Calculated properties

Sn<sub>5</sub>Ge<sub>5</sub>Si<sub>2</sub> (Pm), Al substituting for Ge (AlGe) (next to 2 Ge and 2 Sn), 1 of 10 replaced; mBEEF (remark: doubtful: it includes the strain energy of another functional's geometry); ΔE<sub>sub</sub> 0.09 eV
Tl<sub>2</sub>InN<sub>3</sub>O<sub>6</sub> (C2); rSCAN; harmonic mean of the directional hole effective masses 1.620 mₑ
Ti<sub>2</sub>W<sub>2</sub>CN (I-4m2), (100) slab, film 8.4 angstroms in thickness; r2SCAN+SOC (remark: doubtful: it includes the strain energy of another functional's geometry); γ<sub>surf</sub> 2.21 J m-2
IrNi<sub>3</sub>Ge<sub>2</sub> (Pmc2<sub>1</sub>), Ga substituting for Ge (GaGe) (next to 4 Ir and 5 Ni), 1 of 8 replaced; HSE06 hybrid DFT; near-Fermi-level density of states (DOS, window half-width ≈ 0.4 eV) 0.256 states/eV per atom
Cu<sub>2</sub>Ni<sub>5</sub> (C2/m); DFT-LDA; net spin moment 0.31 Bohr magnetons per atom
Co<sub>3</sub>Ni (P6<sub>3</sub>/mmc), (10-10) slab, film 8.5 angstroms in thickness; vdW-DF-cx; near-Fermi-level density of states (DOS, window half-width ≈ 0.2 eV) 0.879 states/eV per atom; spin polarization near the Fermi level -59.34 %; max. atomic spin moment m<sub>s</sub> 1.790 μ_B
Ti<sub>2</sub>TaMo<sub>6</sub> (C2/m), neutral Mo vacancy (VMo) (14-fold site), supercell size: 27 atoms; r2SCAN+rVV10; near-Fermi-level density of states (DOS, window half-width ≈ 0.4 eV) 0.913 states/eV per atom
Sr<sub>2</sub>CaAu (Pnma), (010) slab, film 20.6 angstroms in thickness; r2SCAN meta-GGA; E<sub>vac</sub> − E<sub>F</sub> 2.59 eV
Mg<sub>2</sub>Al<sub>3</sub>B<sub>10</sub> (P6/mmm), P substituting for B (PB) (site 2 of 3), dopant: P, 10%; DFT (PBEsol); near-Fermi-level density of states (DOS, window half-width ≈ 0.4 eV) 0.128 states/eV per atom
MgY2N (P63/mmc), Ni substituting for Mg, 1 in 8; r2SCAN+rVV10; near-Fermi-level density of states (DOS, window half-width ≈ 0.4 eV) 0.781 states/eV per atom
HfMn4P2 (P42/mnm); PET-OMat-S (machine-learned potential); formation enthalpy -0.76 eV atom⁻¹
Y4IrSi7 (P-6m2), middle pair; HSE03 (remark: doubtful: it includes the strain energy of another functional's geometry); pair association energy (negative favors association) 0.942 eV
LaIrO<sub>4</sub> (P2<sub>1</sub>/c); MACE-MPA-0 (machine-learned potential); V/N 13.6 A^3/atom
Zr<sub>5</sub>Ru (C2/m); r2SCAN meta-GGA; lattice parameter a 11.00 Å; unit-cell edge length b 3.322 Å; c lattice constant 7.399 Å; crystallographic density D<sub>x</sub> 7.266 g/cm^3; mean nearest-neighbor separation 2.861 Å; β (conventional cell) 109.6 deg
Hf<sub>2</sub>ZnIn, (110)-oriented slab, ~8 Å thick, outermost In replaced by Al; HISS+SOC; near-Fermi-level density of states (DOS, window half-width ≈ 0.2 eV) 0.728 states/eV per atom
Zr<sub>3</sub>Co<sub>2</sub>PtAl<sub>3</sub> (P-62m); HSE03; calculated band gap 0.00 eV